Simulation summary

| Compound | Space group | Case | Functional | Remark | Result |
|---|---|---|---|---|---|
| 4H-CSi | - | Mn_Si, orientation-averaged, quasicubic silicon position in the 4H lattice, net charge +1, 2 unpaired e⁻, free-carrier scattering not included | r²SCAN + T-matrix and Boltzmann transport | this method missed its lab check on dopants that give free carriers; the defect's scattering is probably a little low; leaves out scattering by the defect's spin or reorientation | lattice thermal conductivity κL (300 K, 1e17 defects/cm³) 428 W/(m·K); 300 K lattice thermal conductivity at a defect density of 1E18 cm-3 421 W/(m·K); κ_lat(300 K) at a defect concentration of 1×10¹⁹ cm⁻³ 374 W/(m·K); lattice thermal conductivity (LTC) with 1 × 10^20 defects/cm^3 at room temperature 238 W/(m·K); lattice thermal conductivity at room temperature for a defect concentration of 1 × 10²¹ cm⁻³ 110 W/(m·K) |
| zincblende AsIn | - | Ca_In, N_defect = 1e20 cm^-3, charge state -1, free-carrier scattering omitted | r²SCAN + T-matrix and Boltzmann transport | this method missed its lab check on dopants that give free carriers; the defect's scattering is probably a little low; the host's gap nearly or wholly closes in this functional | phonon thermal conductivity at room temperature with defect-induced force-constant changes but no mass difference 11.6 W/(m·K) |
| w-AlN | - | S_N, +1 charge state, 1 × 10²⁰ defects per cm³, excluding scattering by free carriers, isotropic average | PBEsol (partly with r²SCAN force constants) + T-matrix and Boltzmann transport | the same calculation in r2SCAN missed its lab check on dopants that give free carriers; the defect's scattering is probably a little low | phonon thermal conductivity at room temperature with defect-induced force-constant changes but no mass difference 199 W/(m·K) |
| GaInO4Zn | R3m | Ta_Zn, ordered host, defect charge +3, defect density 1E20/cm³, carrier scattering of phonons omitted, direction-averaged | PBEsol (partly with r²SCAN force constants) + T-matrix and Boltzmann transport | the same calculation in r2SCAN missed its lab check on dopants that give free carriers; the defect's scattering is probably a little low; the real, disordered material conducts heat much less well | phonon thermal conductivity at room temperature with defect-induced force-constant changes but no mass difference 17.4 W/(m·K) |
| α-Al2O3 | R-3c | Ru on Al's site, charge -1, no free-carrier scattering, 1e20 defects/cm³ | PBEsol (partly with r²SCAN force constants) + T-matrix and Boltzmann transport | the same calculation in r2SCAN missed its lab check on dopants that give free carriers; the defect's scattering is probably a little low | 300 K lattice thermal conductivity k⊥c 27.4 W/(m·K); κph(300 K) along c 27.2 W/(m·K) |
| cubic diamond (C) | - | Nb_C, charge state +1, off-center Nb, free-carrier scattering neglected | PBEsol (partly with r²SCAN force constants) + T-matrix and Boltzmann transport | the same calculation in r2SCAN missed its lab check on dopants that give free carriers; rough, as it's largely extrapolated to long waves; from a small supercell, whose images affect the defect strongly | lattice thermal conductivity at room temperature for a defect concentration of 1 × 10²¹ cm⁻³ 122 W/(m·K) |
| rutile O2Sn | P42/mnm | Ga_Sn, -1 charge state, 1 × 10²⁰ defects per cm³, excluding scattering by free carriers, isotropic average | r²SCAN + T-matrix and Boltzmann transport | this method missed its lab check on dopants that give free carriers; the defect's scattering is probably a little low | phonon thermal conductivity at room temperature with defect-induced force-constant changes but no mass difference 42.2 W/(m·K) |
| wurtzite GaN | - | Li_i, N_defect = 1e20 cm^-3, charge state +1, free-carrier scattering omitted | r²SCAN + T-matrix and Boltzmann transport | this method missed its lab check on dopants that give free carriers; the defect's scattering is probably a little low | 300 K lattice thermal conductivity k⊥c 162 W/(m·K); κph(300 K) along c 161 W/(m·K) |